When Nb15Co (Cmmm) is calculated with PET-MAD-S 1.6 (machine-learned potential), the mean atomic volume is 17.6 Å3/atom.
We ran PET-OMat-S (machine-learned potential) on hexagonal SrPtCu4 (P-6m2) (remark: without LO-TO splitting) and found that its highest Γ-point phonon frequency is 229 1/cm.
When orthorhombic Ti2NbVSi4 (Pmmm) is calculated with r²SCAN, the length of lattice vector a is 3.517 Å, the lattice parameter b is 4.382 Å, the lattice constant c is 7.465 Å, the ρ_calc is 5.080 g/cm^3 and the mean distance to the closest neighbouring atom is 2.543 Å.
We ran r2SCAN+D3(BJ) on montroydite (HgO) (Pnma) (under uniaxial strain of -2.4% in the [010] direction, other dimensions fixed) (remark: doubtful: two programs disagree under rev-vdW-DF2) and found that its energy relative to the unstrained structure is 2.420 meV/atom.